As measured, CrP (Pnma) has a density of 5.49 g/cm³ (X-ray). DFT (PBEsol) predicts that MnP-type CrP in Pnma, No. 62 has a density of 5.87 g/cm^3, an energy above the convex hull of competing phases of -67 meV atom⁻¹ and a D(EF) of 0.72 per eV per atom.